Calculated properties

Calculations on CePt4In (F-43m) (+2% biaxial strain in the (001) plane, other dimensions held) with DFT (PBEsol) (remark: doubtful: the average over energy may be far from the value at the Fermi level itself, and can even change the other way) yield a density of states within about 0.2 eV of the Fermi level of 0.886 states/eV per atom.

Calculations on cubic CoGeMn2 (#216) (under an applied pressure of 16 GPa) with PBEsol+SOC yield a density of states within about 0.2 eV of the Fermi level of 0.825 states/eV per atom, a largest spin moment on one atom of 2.597 μB and a largest orbital moment on one atom, in size of 0.025 μB.

With PBEsol+SOC, we obtain for tetragonal FPbSbZn (#129) a density of states within about 0.2 eV of the Fermi level of 0.253 states/eV per atom.

Calculations on tetragonal CFe2ScTi (#123) with DFT (PBEsol) (remark: doubtful) yield a density of states within about 0.2 eV of the Fermi level of 1.284 states/eV per atom.

With hybrid DFT (HSE06), we obtain for hexagonal CsI3Ta (#194) (remark: doubtful: the k-mesh, or the interpolation on it, may be too coarse) a density of states within about 0.2 eV of the Fermi level of 0.165 states/eV per atom.

With DFT-LDA, we obtain for tetragonal Al2WZn (#119) a density of states within about 0.2 eV of the Fermi level of 0.139 states/eV per atom.

Calculations on tetragonal AlCuZr4 (#123) with r2SCAN-L yield a density of states within about 0.2 eV of the Fermi level of 0.846 states/eV per atom.

Calculations on TaTiMoPd (P4mm) (on the lattice of HfTiMoPd) with hybrid DFT (HSE06) yield a density of states within about 0.2 eV of the Fermi level of 0.529 states/eV per atom and a mean Fermi velocity of 4.821 10⁵ m/s.